## hexagonal BN, N antisite on the B site (N_B), at the measured lattice, charge -1, spin 1/2, about Cs symmetry, nucleus: B with 3 N at 1.45 to 1.48 Å, 2.5 Å from the atom with the most spin, mean of 2 alike
r²SCAN on HSE06 geometries results
remark: a lower, rearranged state exists
boron-11 quadrupole coupling constant (QCC): 3.37 MHz
spin-up minus spin-down electron count in the atom's Voronoi cell: 0.036 electrons